DFT results

Q: What does GGA-PBEsol give for Hf2N2Se (space group Immm, #71)?
A: The lowest optical phonon at the zone centre (negative if imaginary) is 47.26 cm⁻¹, the mean electronic relative permittivity is 8.551, the mean lattice thermal conductivity at 300 K is 9.773 W/(m K), the mean lattice thermal conductivity at 300 K with a single isotope of each element is 9.924 W/(m K) and the long-wavelength refractive index (mean over directions) is 2.924.